* HfCrGa2 [Pnma, #62]: r2SCAN meta-GGA formation enthalpy -0.36 eV atom⁻¹
* La2Ir5Ga2 [R-3m, #166]: r2SCAN meta-GGA formation enthalpy -0.76 eV atom⁻¹